reaction RhCp(CO)2* → RhCp(CO)* + CO* on Rh(100) by rev-vdW-DF2 (remark: this method puts whole depositions too far uphill; an adsorbate's ring lies on the surface, and has nearly left its metal; a ligand is bound by another atom than usual) → energy of reaction with all species adsorbed separately -0.39 eV
reaction Ir(EtCp)* + O* → Ir* + cyclo[C(CH2CH3)(O)CHCHCHCH]* on Ir(100) by RPBE//rev-vdW-DF2 (remark: this method puts whole depositions too far uphill) → energy of reaction with all species adsorbed separately 1.24 eV